{"formula": "gaseous IrCl2⁺", "case": "cation of: iridium dichloride", "xc": "ωB97M-V//ωB97X-D3(BJ)", "GS spin multiplicity": 5}
{"formula": "gaseous ZrH3⁺", "case": "cation of: zirconium trihydride", "xc": "ωB97M-V//ωB97X-D3(BJ)", "GS spin multiplicity": 1}
{"formula": "gaseous HfMe3", "xc": "ωB97M-V//PBE0-D3(BJ)", "multiplicity of the most stable spin state": 2}
{"formula": "gaseous BaCl⁻", "case": "anion of: barium monochloride", "xc": "ωB97M-V//ωB97X-D3(BJ)", "GS spin multiplicity": 1}
{"formula": "gaseous WMe5⁺", "case": "cation of: pentamethyltungsten", "xc": "ωB97M-V//ωB97X-D3(BJ)", "GS spin multiplicity": 1}
{"formula": "gaseous WCl5(SMe2)⁺", "case": "cation of: pentachloro(dimethyl sulfide)tungsten", "xc": "ωB97M-V//ωB97X-D3(BJ)", "GS spin multiplicity": 1}
{"formula": "gaseous RuClBr3⁻", "case": "anion of: tribromochlororuthenium", "xc": "ωB97M-V//ωB97X-D3(BJ)", "remark": "a ground state's spin is unsure", "GS spin multiplicity": 4}
{"formula": "gaseous SiCl(NHMe)", "case": "name: chloro(methylamido)silicon", "xc": "ωB97M-V//ωB97X-D3(BJ)", "GS spin multiplicity": 1}
{"formula": "gaseous Rh(OMe)3", "case": "name: trimethoxorhodium", "xc": "ωB97M-V//ωB97X-D3(BJ)", "GS spin multiplicity": 1}
{"formula": "gaseous InMe(NHMe)⁺", "case": "cation of: methyl(methylamido)indium", "xc": "ωB97M-V//ωB97X-D3(BJ)", "GS spin multiplicity": 1}
{"formula": "gaseous GaEt2⁻", "case": "anion of: diethylgallium", "xc": "ωB97M-V//ωB97X-D3(BJ)", "GS spin multiplicity": 1}
{"formula": "gaseous Mo(NtBu)Br⁺", "case": "cation of: bromo(tert-butylimido)molybdenum", "xc": "ωB97M-V//ωB97X-D3(BJ)", "GS spin multiplicity": 3}
{"formula": "gaseous IrI3", "xc": "ωB97M-V//PBE0-D3(BJ)", "remark": "a ground state's spin is unsure", "multiplicity of the most stable spin state": 3}
{"formula": "gaseous VBr3⁻", "case": "anion of: vanadium tribromide", "xc": "ωB97M-V//ωB97X-D3(BJ)", "GS spin multiplicity": 4}
{"formula": "gaseous Ag(thd)", "case": "thd: 2,2,6,6-tetramethyl-3,5-heptanedionato", "xc": "ωB97M-V//PBE0-D3(BJ)", "multiplicity of the most stable spin state": 1}
{"formula": "gaseous Rh(allyl)(chd)", "case": "chd: 1,3-cyclohexadiene", "xc": "ωB97M-V//PBE0-D3(BJ)", "multiplicity of the most stable spin state": 1}
{"formula": "gaseous MoCl3(OMe)", "case": "name: trichloro(methoxo)molybdenum", "xc": "ωB97M-V//ωB97X-D3(BJ)", "GS spin multiplicity": 3}
{"formula": "gaseous Co(HCOO)(CO)2", "xc": "ωB97M-V//ωB97X-D3(BJ)", "GS spin multiplicity": 3}
{"formula": "gaseous MoF4", "xc": "ωB97M-V//ωB97X-D3(BJ)", "GS spin multiplicity": 3}
{"formula": "gaseous Ga(AsH3)⁻", "case": "anion of: (arsine)gallium", "xc": "ωB97M-V//ωB97X-D3(BJ)", "GS spin multiplicity": 3}
{"formula": "gaseous GeEtCl", "case": "name: chloro(ethyl)germanium", "xc": "ωB97M-V//ωB97X-D3(BJ)", "GS spin multiplicity": 1}
{"formula": "gaseous Mo(NtBu)Me⁺", "case": "cation of: (tert-butylimido)(methyl)molybdenum", "xc": "ωB97M-V//ωB97X-D3(BJ)", "GS spin multiplicity": 3}
{"formula": "gaseous SeCl3⁻", "case": "anion of: selenium trichloride", "xc": "ωB97M-V//ωB97X-D3(BJ)", "GS spin multiplicity": 1}
{"formula": "gaseous TaCl2I", "case": "name: dichloroiodotantalum", "xc": "ωB97M-V//ωB97X-D3(BJ)", "remark": "a ground state's spin is unsure", "GS spin multiplicity": 3}
{"formula": "gaseous OsF5⁺", "case": "cation of: osmium pentafluoride", "xc": "ωB97M-V//ωB97X-D3(BJ)", "GS spin multiplicity": 3}
{"formula": "gaseous BiPh⁻", "case": "anion of: phenylbismuth", "xc": "ωB97M-V//ωB97X-D3(BJ)", "GS spin multiplicity": 2}
{"formula": "gaseous BCl2(PH3)⁻", "case": "anion of: dichloro(phosphine)boron", "xc": "ωB97M-V//ωB97X-D3(BJ)", "GS spin multiplicity": 1}
{"formula": "gaseous WO(NH2)", "case": "name: amidooxotungsten", "xc": "ωB97M-V//ωB97X-D3(BJ)", "GS spin multiplicity": 4}
{"formula": "gaseous Mo(C4H6)(CO)4⁻", "case": "rearranged, anion of: (butadiene)tetracarbonylmolybdenum", "xc": "ωB97M-V//ωB97X-D3(BJ)", "GS spin multiplicity": 2}
{"formula": "gaseous WF2Cl", "case": "name: chlorodifluorotungsten", "xc": "ωB97M-V//ωB97X-D3(BJ)", "GS spin multiplicity": 4}
{"formula": "gaseous MoOBr2", "xc": "ωB97M-V//PBE0-D3(BJ)", "ground-state spin degeneracy, 2S+1": 3}
{"formula": "gaseous VCl4⁺", "case": "cation of: vanadium tetrachloride", "xc": "ωB97M-V//ωB97X-D3(BJ)", "GS spin multiplicity": 1}